1. ordered Sn0.125Si0.1875Ge0.6875 (Pm, no. 6): r²SCAN+rVV10 enthalpy of mixing ΔH_mix from the Pm end members Sn5Ge11 and Si5Ge11 24.15 meV per atom
2. Sn3Si2Ge11 (Pm): DFT-LDA enthalpy of mixing ΔH_mix from the Pm end members Sn5Ge11 and Si5Ge11 13.38 meV per atom